PtNiSi [P3m1] by GGA-PBEsol -> B0 188 GPa
monoclinic Sr₃CaZn₂N₃Cl₃ [No. 8] by HSE -> calculated band-gap energy 2.80 eV
cubic La₂ZnSi [No. 225], keeping the La₂AgSi lattice by HSE -> calculated band-gap energy 0.00 eV
monoclinic NaLiCdO₂ [No. 12] by r2SCAN+D4 -> mean electronic dielectric constant ε∞ 3.774, polarization-averaged long-wavelength refractive index 1.943
monoclinic CrAs₂ (chromium diarsenide) [No. 12], ε_[001] = +4.5%, uniaxial by GGA-PBEsol -> volume per atom 15.1 Å^3/atom
LaCo [R-3m] by MS-PBEl -> volume per atom 25.5 Å^3/atom
HfAg2In [F-43m] by rMS-RPBEl -> electronic density of states near the Fermi level (within about 0.2 eV) 0.481 states/eV per atom, mean carrier speed at the Fermi energy 5.101 10⁵ m/s
tetragonal Zr₂PdCu₂ [No. 139] by GGA-PBEsol -> density ρ 8.613 g cm⁻³, ⟨dNN⟩ 2.682 Å, lattice parameter a 3.102 Å, lattice parameter c 16.67 Å, mean Zr-site bond distance (CN = 14) 2.979 Å
monoclinic InSbS₄ [No. 10], ε_[010] = -1%, uniaxial by rVV10 (remark: doubtful: the gap is so narrow that the bands may be crossed or inverted) -> calculated minimum vertical band gap 0.393 eV
rhombohedral In₂Ga₃PAs₄ [No. 160] by SG4 -> min. optical phonon freq. at Γ (imag. as negative) 33.42 cm^-1
trigonal Hf₆CNO [No. 149] by PET-OMAD-S (machine-learned potential) -> volume per atom 15.2 Å^3/atom
tetragonal K₂HgSiSe₄ [No. 121] by r²SCAN (remark: without LO-TO splitting) -> highest Γ-point phonon frequency 397 cm^-1